When the N-H pair (N_{i}–H_{i}) in gallium(III) nitride (total magnetization (μB): 0 for q = +2, 1 for q = +1) is calculated with HSE06 (remark: the pair isn't bound at some charges; from an extrapolated curve; such barriers missed their lab check, and real ones can be far lower), the classical barrier for electron capture at charge state +2 (configuration-coordinate diagram) is 0.88 eV.
We ran HISS on the vacancy-Li pair (V_{O}–Li_{Ga}) in β-gallium(III) oxide (C2/m) (Ga site with 4 O neighbours at a mean 1.84 Å and O site with 3 Ga neighbours at a mean 1.91 Å, magnetic moment 2 μ_B at q = +2 and 1 μ_B at q = +1) (remark: from an extrapolated curve; such barriers missed their lab check, and real ones can be far lower) and found that its classical barrier for electron capture at charge state +2 (configuration-coordinate diagram) is 1.05 eV.
We ran HISS on substitutional Tc on the Si site in α-quartz silicon dioxide (P3221) (total magnetization (μB): 3 for q = 0, 4 for q = -1) (remark: from an extrapolated curve; such barriers missed their lab check, and real ones can be far lower) and found that its classical barrier for electron capture at charge state 0 (configuration-coordinate diagram) is 1.03 eV.
We ran HISS on the vacancy-Si pair (V_{O}–Si_{Hf}) in HZO (Pc) (O position, neighbour shell 2 Hf + 1 Zr averaging 2.11 Å, spin moment 1 μB at q = -1, 0 μB at q = -2) (remark: it has rearranged away from the named sites; such barriers missed their lab check, and real ones can be far lower) and found that its classical barrier for electron capture at charge state -1 (configuration-coordinate diagram) is 0.01 eV and its Marcus barrier height for electron trapping at the defect with charge -1 is 0.01 eV.
When Ni on Ti's site in rutile TiO2 (P42/mnm) (net spin 1 μB at charge -1 and 2 μB at charge -2) is calculated with DD-r2SCAN (remark: depends on the cell's size; the host also self-traps holes; such barriers missed their lab check, and real ones can be far lower), the ΔE_b for hole capture, q = -2 (classical, from potential energy curves along the configuration coordinate) is 0.01 eV and the Marcus barrier for hole capture in charge state -2 is 0.01 eV.
We ran r²SCAN on the Sn–vacancy pair (V_{C}–Sn_{C}) in cubic diamond (carbon) (total magnetization (μB): 1 for q = +1, 2 for q = 0) (remark: from an extrapolated curve; such barriers missed their lab check, and real ones can be far lower) and found that its ΔE_b for hole capture, q = 0 (classical, from potential energy curves along the configuration coordinate) is 1.79 eV and its Marcus barrier for hole capture in charge state 0 is 1.69 eV.
When the Cr-Ga pair (Cr_{i}–Ga_{Si}) in silicon (total magnetization (μB): 4 for q = +1, 5 for q = 0) is calculated with HSE06 (remark: the carrier changes its orbital on the way; from an extrapolated curve; such barriers missed their lab check, and real ones can be far lower), the ΔE_b for hole capture, q = 0 (classical, from potential energy curves along the configuration coordinate) is 0.15 eV.
When substitutional Al on the Sn site in rutile stannic oxide (total magnetization (μB): 2 for q = +1, 1 for q = 0) is calculated with DD-r2SCAN (remark: from an extrapolated curve; such barriers missed their lab check, and real ones can be far lower), the classical barrier for electron capture at charge state +1 (configuration-coordinate diagram) is 0.65 eV, the Marcus barrier height for electron trapping at the defect with charge +1 is 0.56 eV, the ΔE_b for hole capture, q = 0 (classical, from potential energy curves along the configuration coordinate) is 0.02 eV and the Marcus barrier for hole capture in charge state 0 is 0.02 eV.
We ran HSE06 on the N-N pair (N_{O}–N_{O}) in monoclinic hafnia (on O bonded to 3 Hf at 2.08 Å on average and O bonded to 3 Hf at 2.08 Å on average, magnetization 1 μB per cell at charge +3 and 2 μB per cell at charge +2, not the lowest-energy form at charge +3) (remark: it has rearranged away from the named sites; the spin is unsure; such barriers missed their lab check, and real ones can be far lower) and found that its classical barrier for electron capture at charge state +3 (configuration-coordinate diagram) is 1.30 eV and its Marcus barrier height for electron trapping at the defect with charge +3 is 1.14 eV.
When interstitial H in theta-Al2O3 (C2/m) (net spin 0 μB at charge +1 and 1 μB at charge 0) is calculated with DD-r2SCAN (remark: one charge is never the lowest (negative U); from an extrapolated curve; such barriers missed their lab check, and real ones can be far lower), the classical barrier for electron capture at charge state +1 (configuration-coordinate diagram) is 0.08 eV, the Marcus barrier height for electron trapping at the defect with charge +1 is 0.17 eV and the Marcus barrier for hole capture in charge state 0 is 0.57 eV.
We ran r²SCAN on substitutional C on the B site in c-boron nitride (total magnetization (μB): 0 for q = +1, 1 for q = 0) (remark: one charge is never the lowest (negative U); such barriers missed their lab check, and real ones can be far lower) and found that its ΔE_b for hole capture, q = 0 (classical, from potential energy curves along the configuration coordinate) is 2.36 eV.
We ran HSE06 on the vacancy-P pair (V_{Si}–P_{Ge}) in zinc-blende GeSi (ordered compound, not a random alloy, M_tot(q = 0) = 1 μB, M_tot(q = -1) = 2 μB) (remark: the spin is unsure; such barriers missed their lab check, and real ones can be far lower) and found that its classical barrier for electron capture at charge state 0 (configuration-coordinate diagram) is 0.44 eV, its Marcus barrier height for electron trapping at the defect with charge 0 is 0.32 eV and its Marcus barrier for hole capture in charge state -1 is 0.14 eV.